Simulation summary

compound; symmetry; system; functional; remark; result
Ba3SiI2; No. 70; -; PET-OMAD-S (machine-learned potential); -; E_f -1.19 eV/atom
AuKRbAs; No. 40; zinc incorporated on the gold sublattice, substituted fraction x = 1/8; r2SCAN+rVV10; doubtful; "total magnetization of the cell 0.250 μB; largest atomic spin magnetic moment 0.013 μB"
GeSi3C3Sn; No. 156; neutral tin-site vacancy (site 1 of 2), supercell size: 48 atoms; DFT (r2SCAN); -; "mean outward relaxation of the nearest neighbours around the defect 0.128 angstrom; greatest distance moved by any host atom 0.531 angstrom"
BiZn2Sr2AsF2; No. 74; -; HISS; -; calculated Eg 1.21 eV
SbSI (antimony sulfoiodide); No. 12; arsenic incorporated on the sulfur sublattice, substituted fraction x = 1/12; optB86b-vdW; doubtful: it includes the strain energy of another functional's geometry; substitution energy E_sub 1.64 eV
α-CaB2H8; No. 70; neutral calcium self-interstitial, 44-atom cell, μi = μi(pure element); DFT (r2SCAN); -; formation energy E_f 1.41 eV
MgZn3Te4; -; (11-20) film, about 11 Å thick; HISS; -; calculated smallest direct gap 3.317 eV
NiVGe; No. 11; (001) surface, d_slab = 20.1 Å; TM; doubtful: it includes the strain energy of another functional's geometry; surface energy 3.20 J/m²